| Crystal | Space group | System | Method | Remark | Result |
|---|---|---|---|---|---|
| amorphous MoO3 surface bearing 4.1 OH groups per square nanometer, a model of the native oxide on Mo metal | - | H2 adsorbed on a full inhibitor layer of (dimethylamino)trimethylsilane (bound by SiMe3(NMe2) + H* → SiC3H9* + C2H7N; 2.7 per nm²), supercell area 1.46 nm², p_gas = 10 Pa | transition-state theory on rev-vdW-DF2//r2SCAN+rVV10 | r2SCAN+rVV10 missed its lab check on layers' densities and losses; one patch of a glass that a learned potential made | log10 of the equilibrium fractional coverage by the intact molecule, ignoring reactions (250 °C) -9.6 |
| gaseous SbEt | - | name: ethylantimony | binary-encounter-Bethe (BEB) theory on Hartree-Fock orbitals with an ωB97M-V threshold | not checked against measurements | peak total electron-impact ionization cross section 10.9 Å²; electron energy at the peak of the ionization cross section 58 eV |
| interstitial H near the interface of amorphous Al2O3 on β-Ga2O3(-201) | - | 0.0 Å into the β-Ga2O3 from interface 2, bonded to 1 O at charge +1, bonded to 1 Ga at charge -1, Fermi level at the VBM of β-Ga2O3, against H2 molecules | HISS | one site in one model; its depth differs with its charge; not checked against measurements | formation energy (charge -1) 5.22 eV |
| a-Si3N4 slab terminated by NH2 (4.3 nm⁻²) and NH (4.3 nm⁻²) | - | H2 adsorbed on a full inhibitor layer of 1,2,4-triazole (bound by triazole + NH2* → C2H2N3* + NH3; 3.4 per nm²), 1.16 nm² supercell | ωB97M-V//r2SCAN+rVV10 | r2SCAN+rVV10 missed its lab check on layers' densities and losses; one patch of a glass that a learned potential made; the slab has a lower form | molecular adsorption energy (negative if bound) -0.14 eV |
| 4H-SiC | P63mc | interstitial O next to interstitial O, 4H polytype, charge -1, spin 1/2, about C1 symmetry, nucleus: O with 3 Si at 1.75 to 1.91 Å, part of the defect, 2.1 Å from the atom with the most spin | PBEsol on HSE06 geometries | this charge is never the stable one | isotropic ¹⁷O hyperfine coupling a -33.4 MHz; axial ¹⁷O hyperfine coupling b (A∥ = a + 2b) -42.7 MHz; quadrupole coupling eQVzz/h of ¹⁷O -4.46 MHz; net spin on the atom (in its Voronoi cell) 0.239 electrons |
| amorphous In-Zn oxide (In:Zn = 5:1) | - | Zn atom (neighbours O at 1.95, 1.98, 2.06 and 2.17 Å; nearest metal Zn at 2.72 Å; 2.54 Å from the defect) at an O vacancy (charge +2; the missing O was bonded to 3 In and 1 Zn; nearest metals Zn at 2.5 Å, In at 2.6 Å, In at 2.7 Å, In at 2.7 Å and In at 3.0 Å) | HSE06 on r2SCAN geometries | such values missed their lab check; a learned potential made the glass | quadrupole coupling C_Q of ⁶⁷Zn 35.0 MHz; field-gradient asymmetry η 0.83 |
| a-In–Ga–Zn–O with cation ratio In:Ga:Zn = 2:2:1 | - | O atom (bonded to 1 In, 1 Ga and 1 Zn; to 2 In, 1 Ga and 1 Zn without the defect; 2.92 Å from the defect) at interstitial H (charge -1; as a hydroxyl; nearest metals Zn at 2.3 Å, Ga at 2.4 Å, Ga at 2.4 Å, In at 2.8 Å and In at 2.9 Å) | LAK on r2SCAN geometries | such values missed their lab check; a learned potential made the glass; it may ionize in a larger cell; metals trap two of the electrons, and in HSE06 such forms are almost never as stable as charge +1 | quadrupole coupling C_Q of ¹⁷O 4.82 MHz |
| amorphous SiO2 with 4.1 OH/nm² | - | HfCl4 adsorbed on a full inhibitor layer of bis(dimethylamino)dimethylsilane (bound by SiMe2(NMe2)2 + H* → SiC4H12N* + C2H7N; 2.1 per nm²), 1.45 nm² supercell | rev-vdW-DF2//r2SCAN+rVV10 | not checked against measurements; one patch of a glass that a learned potential made; the slab has a lower form | molecular adsorption energy (negative if bound) -0.74 eV |
| YAG (Y3Al5O12) | Ia-3d | C on Y's site | HSE | the carriers may be the host's own; a charge may not be stable; the host's gap may be too narrow; this method missed its lab check | transition level above valence band (-2/-3) 5.95 eV; transition level below conduction band (-2/-3) 0.34 eV |
| monoclinic ZrO2 | P21/c | As on Zr's site, charge -1, no free-carrier scattering, 1e20 defects/cm³, averaged over directions | HSE06 (partly with r2SCAN force constants) + T-matrix and Boltzmann transport | the same calculation in r2SCAN missed its lab check on dopants that give free carriers; the defect's scattering is probably a little low; the host's anharmonic force constants fit less well than usual | reduction of the lattice thermal conductivity at 300 K 8.8 %; added thermal resistivity at 300 K 8.7 m K/kW |
| Ru(0001) with no preadsorbed species | - | band of the antisymmetric Ru-O stretch of O bonded to three Ru (4 modes per cell) at the reacting site after the step O2 → O* + O* (O2 dissociates at its O-O bond), cell area 1.0 nm² | r2SCAN+rVV10 | not checked against measurements; the product may have lower forms | infrared intensity (per cell, field normal to the surface) 0.3 km/mol |
| Heusler Ni2HfAl | Fm-3m, cubic | (111) surface orientation, in-plane transport direction orthogonal to [10-1], no grain boundaries, purely diffuse surface scattering | r2SCAN + a Boltzmann size-effect model | not checked against measurements; its bulk resistivity comes from a calculation that missed its lab check | thin-film resistivity at 295 K (5 nm thick) 51.7 μΩ cm; thin-film resistivity at 295 K (10 nm thick) 44.6 μΩ cm; thin-film resistivity at 295 K (20 nm thick) 41.4 μΩ cm |
| C substituting for one Si atom at a depth of 4.4 Å in Si-terminated C54 TiSi2(111) | - | lattice parameters a < b < c, C moves off the lattice site on relaxation | rev-vdW-DF2 | this method missed its lab check on pure metals; the clean surface is partly reconstructed | substitution energy (C taken from gaseous CH4 minus 2 H2, Si returned to solid Si) 3.87 eV |
| InBr + F⁻ channel of DEA to gaseous InFBr | - | - | B2GP-PLYP-D3(BJ)//ωB97X-D3(BJ) | not checked against measurements | thermochemical threshold energy at 0 K -0.69 eV |
| V_O near an interface of HfO2/SiO2/Si(110) | - | 1.6 Å into the amorphous SiO2 from interface 2, the first interface of SiO2 with HfO2, at a site bonded to 2 Si | r²SCAN | one site in one model; not converged with the cell's size; the same calculation in HSE06 missed its lab check | effective correlation energy U (charge +1) -2.59 eV |
| interstitial C at the Σ17 (1 -5 5)/(-7 -1 1) asymmetric grain boundary (61.9°) in fluorite CoSi2 | - | position 76 in the MLIP stability order of 107 sites (most stable = 1), coverage of 0.99 solute atoms per nm² | r²SCAN | not checked against measurements; may depend on the cell's size | segregation energy from its most stable site in bulk CoSi2 (negative if bound) 0.89 eV |